Simulation summary

DFT (r2SCAN) run on monoclinic HfO2 in P21/c, Ba on Hf's site next to Sc on Hf's site (remark: the host may rearrange around Ba_Hf–Sc_Hf(-1); the host may rearrange around Ba_Hf(0)) finished: Eb (positive if bound) for (Ba_Hf-Sc_Hf)′ formed from Ba_Hf^× + Sc_Hf′ = 0.83 eV
PBE0 run on baddeleyite (O2Zr), pair made of a vacant Zr site and F at the O position (remark: the host may rearrange around F_O–v_Zr(0); F_O–v_Zr can rearrange into a lower defect) finished: (0/3-) CTL above the VBM = 2.18 eV
hybrid DFT (HSE06) run on melilite-type Ba2Ge2OS6Zn, (1 0 0)-oriented surface, top layer S, then Ba, from the bulk band edges finished: electron affinity χ = 3.45 eV
DFT (r2SCAN) run on B82-AlZr2 in P63/mmc, no. 194, iron dissolved at low concentration (remark: it replaces Al) finished: solution energy at the solubility limit = 0.87 eV, solute-induced volume change = -2.8 Å³ per solute atom, impurity moment μ_imp = 2.8 Bohr magnetons
hybrid DFT (HSE06) run on RbF·H2O in Pnma, (101) surface, ending in RbO2 over 2 H, from the bulk band edges finished: valence band maximum below the vacuum level = 7.86 eV
hybrid DFT (HSE06) run on stannite CdCu2SiTe4 in I-42m, no. 121, (1 0 1)-oriented surface, top layer half a layer of Cd, then Te, from the bulk band edges finished: valence band maximum below the vacuum level = 5.19 eV
r²SCAN+rVV10 with HSE06 band edges run on orthorhombic AgCl2Cs in Cmcm, no. 63, Cl self-interstitial, in the growth that favours it most (remark: further charges may be stable) finished: defect formation energy with EF halfway between the VBM and CBM = 0.87 eV
r²SCAN+rVV10 with HSE06 band edges run on Rb5LiO2Te in P4/mmm, Ni on Li's site, in the growth that favours it most (remark: further charges may be stable; Its formation energy is below zero at every Fermi level, so either the crystal takes up this defect in bulk, or a competing phase that would limit it isn't listed) finished: defect formation energy with EF halfway between the VBM and CBM = -0.86 eV
DFT (r2SCAN) run on Ti2Ge3Si in Pmma, (001) surface, ending in Ge over Ti, pattern: 2 of 2 that end so finished: half the trace of the surface stress tensor (tensile positive) = 2.0 N/m
r²SCAN+rVV10 with HSE06 band edges run on rhombohedral ordered GeTe0.5Se0.5 in R3m, no. 160, Te on the Se site (remark: further charges may be stable) finished: (0/2-) CTL above the VBM = 0.33 eV, (0/2-) CTL below the CBM = 0.13 eV
r²SCAN with HSE06 band edges run on gamma-B3BiO6, O self-interstitial (remark: further charges may be stable) finished: ZPL position for hole capture by a center of charge -2 = 2.65 eV, Franck–Condon shift for hole capture at charge -2 = 1.27 eV, average vibrational quantum for hole capture by a center of charge -2 = 54 meV, lower bound to the Huang-Rhys S factor for hole capture at a centre in charge state -2 = 23.6, classical hole capture barrier from the configuration coordinate diagram (initial charge -2) = 0.37 eV, photoluminescence peak energy for radiative recombination of a valence-band hole with the defect in charge state -2 = 1.38 eV
r²SCAN+rVV10 run on Li(O2)4 in P2/m, (011) surface, ending in O over O, O, O, O and Li finished: E_vac − EF = 5.17 eV